Calculated properties

Task: estimate the rev-vdW-DF2 result for CH2C(C)C(CH3)CO* + O* → CHC(C)C(CH3)CO* + OH* on Ru(10-15) (remark: the barrier may be far too high, as the path may not begin at the reactant's lowest pose).
Answer: abs(ν_imag) at the TS, rigid slab 1389 cm^-1